Computed values

We ran WC on the Mg2Sn5 (100) surface [P4/mbm, tetragonal] (film 5.2 angstroms in thickness) and found that its work function φ is 4.2 eV.

We ran r2SCAN+D3(BJ) on the (010) surface of Sc2HfPd3Ge3 [Amm2] (17.4 Å film) and found that its work function φ is 3.5 eV.